Calculated properties

We ran PBE0-D3(BJ)//ωB97X-D3(BJ) on gaseous TaI (name: tantalum monoiodide) (remark: not checked against measurements; a ground state's spin is unsure) and found that its vertical ionization energy is 7.04 eV and its adiabatic ionization energy is 6.97 eV. When gaseous LaH (name: lanthanum monohydride) is calculated with binary-encounter-Bethe (BEB) theory on Hartree-Fock orbitals with an ωB97M-V threshold (remark: not checked against measurements; its ionization threshold is unsure; Hartree-Fock's electronic state may differ from DFT's; spin-contaminated), the peak total electron-impact ionization cross section is 9.59 Å² and the electron energy at the peak of the ionization cross section is 38 eV. We ran LC-ωPBE-D3(BJ)/SMD//B3LYP-D4 on the aqueous oxidation of the Ge-Ge bond of Ge(GeH3)F2-GeH3 (a cluster model of germanium) by HO2⁻ (3 further explicit waters, etchant at 1 mol/L, multistep oxidation) (remark: this method missed its lab check) and found that its Gibbs energy of the reactant complex relative to the separated reactants (25 °C) is 16.5 kJ/mol, its Gibbs energy of the intermediate relative to the separated reactants (adduct, 25 °C) is -22.1 kJ/mol, its Gibbs energy of the second transition state relative to the separated reactants (Ge-O forms, Ge-Ge breaks, O-O breaks and H transfer, 25 °C) is 81.3 kJ/mol and its Gibbs energy of the product complex relative to the separated reactants (25 °C) is -414.7 kJ/mol. We ran B2GP-PLYP-D3(BJ)//ωB97X-D3(BJ) on the gas-phase dissociation Co(EtCp) → Co + EtCp (remark: not checked against measurements) and found that its bond dissociation energy at 0 K is 2.87 eV. When In_int inside the layer in free-standing InSe monolayer is calculated with rev-vdW-DF2 (remark: the same atoms are lower as another defect; not checked against measurements), the formation energy when neutral (from solid In) is 2.34 eV, the formation energy when neutral (In-rich) is 2.34 eV and the formation energy when neutral (Se-rich) is 3.22 eV. We ran rev-vdW-DF2 on 4-layer WSe₂ with AbA CaC BcB CbC stacking (sites lettered from the bottom, anions in capitals) (remark: not checked against measurements) and found that its valence band maximum relative to the vacuum above is -5.063 eV and its conduction band minimum relative to the vacuum above is -3.992 eV. When the gas-phase reaction Ag(hfac)(NCMe) → Ag(hfac) + MeCN (NCMe: acetonitrile, hfac: hexafluoroacetylacetonato) is calculated with r2SCAN-D4//PBE0-D3(BJ) (remark: not checked against measurements), the bond dissociation enthalpy at 298 K is 111.6 kJ/mol. We ran r2SCAN on an O atom (bonded to 3 In at 2.04 to 2.07 Å) in amorphous In-Ga-Zn oxide (In:Ga:Zn = 2:2:1) (defect-free, quenched sample 6) (remark: such values missed their lab check; a learned potential made the glass) and found that its quadrupole coupling C_Q of ¹⁷O is 4.51 MHz and its field-gradient asymmetry η is 0.04.